{"compound": "Cl-modified Mo(100) (20.2 Cl nm⁻² added to the bare surface)", "system": "recoil ejection of Cl from the surface, 5.484 eV Cl recoil perpendicular to and away from the surface, site 2.27 Å below the outermost atom, 1 Cl–Mo surface bond, cell area 0.79 nm², 0 K, one run", "method": "r2SCAN molecular dynamics", "kinetic energy of the Cl along the normal (at 80.87 fs) [eV]": 2.16, "kinetic energy of the Cl along the normal (at 96.6 fs) [eV]": 1.75, "kinetic energy of the Cl along the normal (at 113.69 fs) [eV]": 1.42, "kinetic energy of the Cl along the normal (at 132.02 fs) [eV]": 1.20, "kinetic energy of the Cl along the normal (at 151.3 fs) [eV]": 1.07}
{"compound": "AlN(0001), with NH2 on three in four of the top Al atoms and NH3 on the rest, then modified (NH2 replaced by Cl: 1.0 per nm²)", "system": "recoil ejection of Cl from the surface, 6.736 eV Cl recoil perpendicular to and away from the surface, site 0.22 Å below the outermost atom, 1 Cl–Al surface bond, cell area 1.00 nm², 0 K, one run", "method": "r2SCAN molecular dynamics", "kinetic energy of the Cl along the normal (at 8.78 fs) [eV]": 6.26, "kinetic energy of the Cl along the normal (at 17.78 fs) [eV]": 5.67, "kinetic energy of the Cl along the normal (at 26.78 fs) [eV]": 5.16, "kinetic energy of the Cl along the normal (at 37.28 fs) [eV]": 4.61, "kinetic energy of the Cl along the normal (at 46.28 fs) [eV]": 4.19, "kinetic energy of the Cl along the normal (at 58.28 fs) [eV]": 3.71}